{"compound": "CaYAgSe3", "space_group": "Cmcm", "method": "optB88-vdW", "remark": "doubtful: it includes the strain energy of another functional's geometry", "formation energy from the elements [eV/atom]": -1.51}